Compound	Symmetry	System	Theory	Remark	Result
N-doped Σ5 (310)[001] symmetric tilt grain boundary in bcc W	-	interstitial, 3.15 solute atoms/nm²	PBEsol + spin-orbit coupling + Landauer transport	the same calculation in r2SCAN missed its lab check on pure metals' clean boundaries; the solute changed the boundary's structure; may not be converged	specific resistance added to the clean boundary's 0.14 fΩ m²; specific resistance 1.38 fΩ m²; mean electron reflection probability 52.7 %; Landauer conductance per area 0.3815 ×10¹⁵ S/m²
m-zirconium(IV) oxide	-	F_i–Nb_Zr, charge -1, spin 1/2, about C1 symmetry, nucleus: Zr with 7 O at 2.06 to 2.24 Å, 3.42 Å from the atom with the most spin	r2SCAN on HSE06 geometries	hardly checked against measurements for such a metal; the isotropic part is numerically unsure by about 3 MHz; the isotropic part lacks core polarization; in a test radical the isotropic part was over 25% off the all-electron value	isotropic ⁹¹Zr hyperfine coupling a -7.45 MHz
(111) face of bare aluminum	-	ordered monolayer of the phosphonic acid C6H7O3P (R-PO(OH)2 → RPO3H* + ½ H2, R = phenyl)	r2SCAN+rVV10 on rev-vdW-DF2 geometries	this kind of calculation missed its lab check	packing density with the lowest energy per molecule (out of 3.63, 4.15 and 4.84) 3.63 molecules/nm²
bare NiSi(010), in the setting Pnma, whose b is the shortest axis	-	C atom (bonded to 3 H and Si; one of 2 alike) of intact adsorbed SiMe2Cl2, coverage 0.89 per nm²	PBEsol ΔSCF on r2SCAN+rVV10 geometries	not checked against measurements; the thin slab distorts; the surface is metastable, as it has a lower form; at best metastable, as a reacted form is lower; the hole is probably overscreened in this small cell	core-level C 1s binding-energy shift (relative to C bonded to 3 H and Si in gaseous SiMe2Cl2, after adding the adsorbate-free surface's work function) -0.89 eV
WC (tungsten monocarbide)	P-6m2	fluorine trapped by the tungsten vacancy, F adjacent to 2 W and 6 C	r2SCAN	not checked against measurements	binding energy of interstitial F to the vacancy (positive if they attract, without zero-point energy) 3.41 eV; binding energy of interstitial F to the vacancy (positive if they attract, with zero-point energy) 3.45 eV
SiC (carborundum)	F-43m	W substituting for Si at the C core of a 90° Shockley partial, Burgers vector 1/6⟨112⟩, line along ⟨110⟩, glide plane (111), core structure: glide set, with the double-period reconstruction, one defect per 12.3 Å of line	r2SCAN	this method missed its lab check in Si	binding energy to the dislocation (positive if they attract, Fermi level 0.52 eV above the valence band) 1.15 eV; binding energy to the dislocation (positive if they attract, Fermi level 1.72 eV above the valence band) 2.31 eV
near-interface V_O in a HfO2/SiO2/Si(001) heterostructure	-	0.9 Å deep in a-HfO2, measured from interface 3, the 2nd SiO2/HfO2 interface, coordinated by 2 Hf and 1 Si	TASK	one site in one model; one charge is only metastable; includes a wider rearrangement of the stack; its rebonding leaves an atom further out short of a bond; not converged with the cell's size; a lower structure may be missing; the same calculation in HSE06 missed its lab check	transition level above valence band of Si (+2/+1) 1.75 eV
the reaction (CH3)3CNH2* → CH3C(CH2)(CH3)NH2* + H* on Rh(111) precovered with 1.3 hfac per nm²	-	1.57 nm² cell, hfac: hexafluoroacetylacetonate	rev-vdW-DF2	this method missed its lab check on clean surfaces' barriers; the clean surface's cell may differ in width	energy of the transition state less that on the clean surface, both relative to the gas -0.40 eV
C-type yttrium sesquioxide	-	Fe_Y defect, at the Y site with 6 O neighbors (average distance 2.28 Å), spin moment 3 μB in the +2 charge state and 4 μB in the +1 charge state	r2SCAN	a lower electronic state was found; such values missed their lab check	effective phonon energy (charge +2, along the +2/+1 configuration coordinate) 38 meV; relaxation energy (charge +1, from the geometry of charge +2) 1.26 eV; Huang Rhys factor (charge +1, from the geometry of charge +2) 33; effective phonon energy (charge +1, along the +2/+1 configuration coordinate) 33 meV
orthorhombic antipolar HfO2 (space group No. 61, Pbca) containing yttrium on 12.5% of its cation sites and charge-balancing oxygen vacancies on 3.12% of its O sites	-	epitaxially strained to the (001) plane of the polar phase at +2% biaxial strain, in its own lowest-energy orientation, single Hf28Y4O62 SQS	LDA	not checked against measurements	shortest edge of the pseudocubic cell 4.935 Å; middle edge of the pseudocubic cell 5.117 Å; longest edge of the pseudocubic cell 5.291 Å
As vacancy near the interface of pseudomorphic In0.5Ga0.5P on GaAs(001)	-	2.1 Å from the interface 1 plane, in GaAs, coordinated to 4 Ga	r2SCAN	one site in one model; one charge is only metastable; includes a wider rearrangement of the stack; the same calculation in HSE06 missed its lab check	transition level above valence band of GaAs (-1/-2) 0.86 eV
amorphous InGaZnO4 slab bearing 6.9 OH per square nanometer of surface	-	band of the symmetric Mo-O stretch of O bonded to Ga and Mo (mixed with the Ga-O stretch of O bonded to Ga and Mo; one mode per cell) at the reacting site after the step O-H* + O-MoO2Cl* → (O)2MoO2* + HCl (earlier: MoO2Cl2 binds at O-H and loses Cl as HCl), supercell cross-section 1.2 nm²	PBEsol	not checked against measurements; one small patch, and a learned potential made the glass; the product may have lower forms; rough, from few k-points	infrared intensity (per cell, summed over both in-plane directions) 930 km/mol
amorphous indium-zinc oxide (1:2 In:Zn)	-	O atom (of a hydroxyl; neighbours In at 2.15 Å (which has 6 O), In at 2.16 Å (5 O); H at 1.005 Å; 1.01 Å from the defect) at interstitial H (charge +1; as a hydroxyl; nearest metals Zn at 2.2 Å, In at 2.5 Å, In at 2.7 Å, Zn at 2.8 Å and Zn at 2.9 Å)	r2SCAN	such values missed their lab check; a learned potential made the glass	quadrupole coupling C_Q of ¹⁷O 5.15 MHz; field-gradient asymmetry η 0.68
Pd2Si (dipalladium silicide)	P-62m	Fe2P prototype, [2-1-10] tensile loading, all other stresses zero	r2SCAN	this method missed its lab check	ideal tensile strength (first peak of the true stress) 7.29 GPa; ratio of the ideal strength to the Young's modulus 0.072
thermal atomic layer deposition of MoSi2 on the Si-terminated (10-11) surface of hexagonal MoSi2 using sequential MoCl5, Si2Cl6 and H2 pulses	-	doses: 10 Pa for 2 s then 100 Pa for 10 s then 100 Pa for 10 s, with 5 s purges	a mean-field microkinetic model on rev-vdW-DF2 (worse than guessing on published processes)	this model missed its lab check; some by-products' volatility is assumed; saturation is unsure, as dense layers rebuild the surface; no growth of MoSi2, with solid MoCl2 favoured; that may be false, as this functional puts deposition too far uphill	net Mo growth per cycle (100 °C) 0.00 atoms/nm²; net Si growth per cycle (100 °C) 0.00 atoms/nm²; net Mo growth per cycle (200 °C) 0.00 atoms/nm²; net Si growth per cycle (200 °C) 0.00 atoms/nm²
amorphous gallium-zinc oxide (2:1 Ga:Zn)	-	O atom (neighbours Ga at 1.86 Å (which has 4 O), Ga at 2.03 Å (4 O), Zn at 2.03 Å (5 O), Zn at 2.07 Å (5 O); 3.77 Å from the defect) at an O vacancy with one H 3.6 Å away (charge -1; as H on metal; the missing O was bonded to 2 Ga and 1 Zn; the metals nearest to the vacant site are Ga at 1.5 Å, Ga at 1.6 Å, Zn at 2.1 Å, Ga at 3.2 Å and Ga at 3.2 Å)	r2SCAN	not checked against measurements; a learned potential made the glass; metals trap two of the electrons; includes a lasting rearrangement of the glass; without the cell's charged background, about 0.2 eV higher per unit of positive charge; with the core hole its sign may differ	initial-state O 1s binding-energy shift (relative to its element's mean in the defect-free film) -0.25 eV; initial-state O 1s binding-energy shift (relative to the same atom without the defect) 0.58 eV